{"formula": "PtPd2NiSi4", "sg": "Pm", "case": "+0.75% biaxial strain in the (001) plane", "xc": "GGA-PBE", "V/N [Å3/atom]": 15}
{"formula": "In2AlAsSb2", "sg": "I-4m2, tetragonal", "xc": "GGA-PBEsol", "elastic stiffness c44 [GPa]": 32.39, "Poisson's ratio (Hill)": 0.286, "Vickers hardness (empirical model) [GPa]": 3.755, "polycrystalline P-wave velocity [km s⁻¹]": 3.999, "transverse sound velocity vt of the polycrystalline aggregate [km s⁻¹]": 2.188, "elastic-constant Debye temperature TD [K]": 232.1}
{"formula": "TiSnS4", "sg": "Imma", "case": "-4.5% biaxial strain in the (001) plane", "xc": "GGA-PBE", "E(ε) − E(0) [meV/atom]": 24.72, "mean biaxial stress (tension positive) [GPa]": -4.140}
{"formula": "ordered Na0.5Li0.5I3O8", "sg": "P-4, tetragonal", "case": "under 2.5 GPa", "xc": "GGA-PBE", "lattice parameter along the a axis [angstrom]": 7.834, "lattice parameter c [angstrom]": 5.807, "mass density [g/cc]": 4.881, "avg. NN distance rNN [angstrom]": 1.895, "shortest bond length from Na to its first coordination sphere [angstrom]": 2.297, "maximum first-shell bond length around sodium [angstrom]": 2.297}
{"formula": "potassium cadmium antimonide (KCdSb)", "sg": "P4/nmm, tetragonal", "case": "-3% (001) biaxial strain, out-of-plane dimension fixed", "xc": "DFT-LDA", "remark": "without LO-TO splitting", "maximum zone-center phonon frequency (no LO-TO splitting) [cm⁻¹]": 166}
{"formula": "rubidium gallium fluoride (RbGaF4)", "sg": "I-4m2, tetragonal", "xc": "GGA-PBE", "remark": "without LO-TO splitting", "maximum zone-center phonon frequency (no LO-TO splitting) [cm⁻¹]": 590}
{"formula": "lithium copper oxide (Li3Cu5O4)", "sg": "C2, monoclinic", "case": "in the unit cell of In3Cu5O4", "xc": "HSE", "remark": "doubtful: a control may not isolate what it is meant to, or may not be quite as described", "computed E_gap [eV]": 2.8}
{"formula": "Li2CdSiTe4", "sg": "I-4, tetragonal", "xc": "PET-OMAD-S (machine-learned potential)", "VRH shear modulus G [GPa]": 11.11, "aggregate Young's modulus Y (VRH) [GPa]": 29.32, "elastic stiffness c11 [GPa]": 36.52, "elastic stiffness c12 [GPa]": 19.60, "elastic stiffness c13 [GPa]": 23.52, "elastic stiffness c33 [GPa]": 37.16}